Simulation summary

According to DFT-HSE06, BiAsTe₃ (P2₁/m, No. 11) has a calculated least direct gap of 1.10 eV and a calculated band gap with spin-orbit coupling of 0.40 eV.

According to DFT-HSE06, Hf₂Ni₂InSb (I4̄2d, No. 122) has a calculated band gap of 0.45 eV.

At the r2SCAN+rVV10 level, SiPSe (P2₁, No. 4) shows a volume of 23.6 Å³/atom.

At the DFT-HSE06 level, Zn₃TeS₂ (Cc, No. 9) shows a formation energy of -0.81 eV/atom.

At the r2SCAN+rVV10 level, the (001) SnTeO₄F₂ surface (P4̄2₁m, No. 113) (against: GaN) shows a semilocal ionisation energy of 9.44 eV and a semilocal electron affinity of 7.22 eV.

At the DFT-r2SCAN level, the (111) TiO₂-OI surface (Pbca, No. 61) shows a surface energy of 0.95 J/m2. Experiment gives TiO2 (brookite, Pbca) a mean surface energy of 1 J/m² (calorimetry).

According to DFT-PBEsol, AlTi₂TaN₄ (P6₃/mmc, No. 194) has a formation energy of -1.54 eV/atom.

According to DFT-r2SCAN, CoNi₈Ga₃ (C2/m, No. 12) has a bulk modulus of 198 GPa.